DFT results

1. inward diffusion of O at the Si-terminated hexagonal MoSi2(10-11) surface, the most weakly bound atom of an adsorbed layer of 5.6 O atoms/nm² (4 per cell), with the others left on the surface, from its most stable site on the surface to that up to 2.15 Å deep: r²SCAN+rVV10 + harmonic transition-state theory on rescaled rev-vdW-DF2 geometries and vibrations (remark: not checked against measurements; rough, as the saddle is mainly a motion of other atoms; the saddle leads to a state with a displaced host atom) log10 of the rate constant in s⁻¹ (200 °C) -9.1, log10 of the rate constant in s⁻¹ (300 °C) -5.2, log10 of the rate constant in s⁻¹ (400 °C) -2.5
2. inward diffusion of N at the Al-terminated NiAl(100) surface, 1.5 N atoms/nm², from its most stable site up to 2.15 Å deep to that 2.15 to 4.3 Å deep: RPBE + harmonic transition-state theory on rescaled rev-vdW-DF2 geometries and vibrations (remark: not checked against measurements; run without spin, though it may be magnetic) log10 of the rate constant in s⁻¹ (200 °C) 3.0, log10 of the rate constant in s⁻¹ (300 °C) 4.8, log10 of the rate constant in s⁻¹ (400 °C) 6.0
3. bulkward diffusion of S at C54-phase TiSi<sub>2</sub>(131) (Si/Ti termination), axes a < b < c, 1.4 S atoms/nm², from its most stable site on the surface to that 2.15 to 4.3 Å deep: rev-vdW-DF2 + harmonic transition-state theory (remark: not checked against measurements; rough, as the saddle is mainly a motion of other atoms; the saddle leads to a state with a displaced host atom) log10 of the rate constant in s⁻¹ (200 °C) -41.1, log10 of the rate constant in s⁻¹ (300 °C) -31.7, log10 of the rate constant in s⁻¹ (400 °C) -25.1
4. Cl diffusing outward at the Al-terminated γ-phase TiAl(110) surface, indices of the four-atom cell, 1.5 Cl atoms/nm², from its most stable site up to 2.15 Å deep to that on the surface: r²SCAN+rVV10 + harmonic transition-state theory on rescaled rev-vdW-DF2 geometries and vibrations (remark: not checked against measurements; the slab may have a lower magnetic state; metastable, as a structure with a displaced host atom lies lower; the saddle leads to a state with a displaced host atom) log10 of the rate constant in s⁻¹ (200 °C) 11.4, log10 of the rate constant in s⁻¹ (300 °C) 11.7, log10 of the rate constant in s⁻¹ (400 °C) 11.9
5. amorphous phase of Ga<sub>2</sub>O<sub>3</sub>, reaction Ga-O + H2S → Ga-SH + H-O of one molecule with one Ga-O bond, a single typical 1.85 Å bond between the attacked Ga (bound to 5 O) and the leaving O (bound to 2 Ga, bond angle 126°): transition-state theory on r²SCAN+rVV10 (remark: not checked against measurements; a learned potential made the glass; other bonds change too; may be several orders of magnitude too high; the search is unsure in glasses with a metal; rough, as the saddle's unstable mode wasn't resolved; the attacked bond doesn't fully break; no tunnelling or back reaction) log10 of the rate constant in s⁻¹ (once the molecule is beside the bond, 25 °C) 5.7, log10 of the rate per bond in s⁻¹ (in equilibrium with the gas at 1 bar, 25 °C) -29.9
6. inward diffusion of B at the Si/Ti-terminated Ti5Si3(0001) surface, 2.1 B atoms/nm², from its most stable site on the surface to that up to 2.15 Å deep: BEEF-vdW + harmonic transition-state theory on rescaled rev-vdW-DF2 geometries and vibrations (remark: not checked against measurements) log10 of the rate constant in s⁻¹ (200 °C) 9.9, log10 of the rate constant in s⁻¹ (300 °C) 10.4, log10 of the rate constant in s⁻¹ (400 °C) 10.8
7. amorphous SiO<sub>2</sub> with one OH group per six Si atoms (Si<sub>36</sub>O<sub>75</sub>H<sub>6</sub> model), reaction Si-OH + CH3OH → Si-OCH3 + H2O of one molecule with one Si-OH bond, local geometry of one 1.61 Å bond selected for an energetically low transition state: target Si linked to 4 O, outgoing O to 1 H and 1 Si at 121° relative to the reacting bond: transition-state theory on r²SCAN+rVV10 (remark: not checked against measurements; the glass is a bond-switching model; may be several orders of magnitude too high; the highest of 2 saddles; no tunnelling or back reaction) log10 of the rate constant in s⁻¹ (once the molecule is beside the bond, 25 °C) -7.3
8. amorphous phase of Nb<sub>2</sub>O<sub>5</sub>, reaction Nb-O + H2S → Nb-SH + H-O of one molecule with one Nb-O bond, for one 2.01 Å Nb–O bond chosen for its low-energy transition state, attacked Nb coordinated by 5 O, leaving O by 2 Nb, Nb–O–Nb angle 151°: transition-state theory on r²SCAN+rVV10 (remark: not checked against measurements; a learned potential made the glass; other bonds change too; the search is unsure in glasses with a metal; the attacked bond doesn't fully break; no tunnelling or back reaction) log10 of the rate constant in s⁻¹ (once the molecule is beside the bond, 400 °C) 10.3, log10 of the rate per bond in s⁻¹ (in equilibrium with the gas at 1 bar, 400 °C) 3.5, log10 of the rate constant in s⁻¹ (once the molecule is beside the bond, 900 °C) 11.4, log10 of the rate per bond in s⁻¹ (in equilibrium with the gas at 1 bar, 900 °C) 4.1
9. outward diffusion of O at the stepped Ir(211) surface, the most weakly bound atom of an adsorbed layer of 5.5 O atoms/nm² (4 per cell), with the others left on the surface, from its most stable site up to 2.15 Å deep to that on the surface: BEEF-vdW + harmonic transition-state theory on rescaled rev-vdW-DF2 geometries and vibrations (remark: not checked against measurements; the highest saddle may be that of a move along the surface; rough, as the saddle is mainly a motion of other atoms; the saddle leads to a state with a displaced host atom) log10 of the rate constant in s⁻¹ (200 °C) 13.0, log10 of the rate constant in s⁻¹ (300 °C) 13.1, log10 of the rate constant in s⁻¹ (400 °C) 13.1
10. inward migration of atomic hydrogen at the (111) surface of platinum, weakest-bound H adatom, 10.6/nm² coverage (5 per cell), rest still adsorbed on the surface, transfer from the most stable surface site to the most stable site at most 2.15 Å deep, no tunneling correction: RPBE + harmonic transition-state theory on rescaled rev-vdW-DF2 geometries and vibrations (remark: not checked against measurements) log10 of the rate constant in s⁻¹ (200 °C) 4.9, log10 of the rate constant in s⁻¹ (300 °C) 6.3, log10 of the rate constant in s⁻¹ (400 °C) 7.3
11. amorphous phase of InGaZnO<sub>4</sub>, reaction In-O + NH3 → In-NH2 + H-O of one molecule with one In-O bond, at one representative 2.19 Å In–O bond, attacked In coordinated by 6 O, leaving O by 4 In at 108°, 112° and 139° to that bond: transition-state theory on r²SCAN+rVV10 (remark: not checked against measurements; a learned potential made the glass; the search is unsure in glasses with a metal; the attacked bond doesn't fully break; no tunnelling or back reaction) log10 of the rate constant in s⁻¹ (once the molecule is beside the bond, 400 °C) 5.4, log10 of the rate per bond in s⁻¹ (in equilibrium with the gas at 1 bar, 400 °C) -12.4, log10 of the rate constant in s⁻¹ (once the molecule is beside the bond, 900 °C) 8.7, log10 of the rate per bond in s⁻¹ (in equilibrium with the gas at 1 bar, 900 °C) -5.1
12. outward diffusion of N at the ferromagnetic Ni(111) surface, 2.1 N atoms/nm², from its most stable site 2.15 to 4.3 Å deep to that up to 2.15 Å deep: rev-vdW-DF2 + harmonic transition-state theory (remark: this method missed its lab check) log10 of the rate constant in s⁻¹ (200 °C) -4.5, log10 of the rate constant in s⁻¹ (300 °C) -1.5, log10 of the rate constant in s⁻¹ (400 °C) 0.7
13. sulfur outdiffusion at the tantalum (110) surface, initial state: most stable subsurface site down to 2.15 Å, final state: most stable surface site, 1.6 S atoms nm⁻²: rev-vdW-DF2 + harmonic transition-state theory (remark: not checked against measurements; a host atom moved far off its site; the saddle leads to a state with a displaced host atom) log10 of the rate constant in s⁻¹ (200 °C) 10.7, log10 of the rate constant in s⁻¹ (300 °C) 11.1, log10 of the rate constant in s⁻¹ (400 °C) 11.4
14. hydrogen in-diffusion at the ferromagnetic cobalt(0001) surface, weakest-bound H adatom, 10.5/nm² coverage (5 per cell), rest still adsorbed on the surface, transfer from the most stable surface site to the most stable site at most 2.15 Å deep, no tunneling correction: BEEF-vdW + harmonic transition-state theory on rescaled rev-vdW-DF2 geometries and vibrations (remark: not checked against measurements) log10 of the rate constant in s⁻¹ (200 °C) 4.5, log10 of the rate constant in s⁻¹ (300 °C) 6.0, log10 of the rate constant in s⁻¹ (400 °C) 7.1
15. inward migration of atomic phosphorus at the (100) surface of copper, 1.7 P·nm⁻², most stable surface site → most stable 2.15–4.3 Å subsurface site: r²SCAN+rVV10 + harmonic transition-state theory on rescaled rev-vdW-DF2 geometries and vibrations (remark: not checked against measurements; the saddle leads to a state with a displaced host atom) log10 of the rate constant in s⁻¹ (200 °C) -27.0, log10 of the rate constant in s⁻¹ (300 °C) -20.1, log10 of the rate constant in s⁻¹ (400 °C) -15.2
16. outward diffusion of H at the Ti(0001) surface, 1.9 H atoms/nm², from its most stable site up to 2.15 Å deep to that on the surface, no tunneling: RPBE + harmonic transition-state theory on rescaled rev-vdW-DF2 geometries and vibrations (remark: the same calculation in rev-vdW-DF2 missed its lab check; magnetic, but relaxed without spin) log10 of the rate constant in s⁻¹ (200 °C) 9.2, log10 of the rate constant in s⁻¹ (300 °C) 9.9, log10 of the rate constant in s⁻¹ (400 °C) 10.4